First-principles data

| Compound | Space group | Case | Functional | Result |
|---|---|---|---|---|
| trigonal In2GaAlO4 | P-31m | - | MACE-MPA-0 (machine-learned potential) | atomic volume 12.9 A^3/atom |
| tetragonal Hf3Zr3TiN7 | I4mm | biaxially strained by -2.4% in the (100) plane | GGA-PBE | electronic DOS in a window of about ±0.4 eV centered on the Fermi energy 0.335 states/eV per atom; strain energy per atom 23.51 meV atom⁻¹; ⟨σ∥⟩ (tension positive) -13.72 GPa |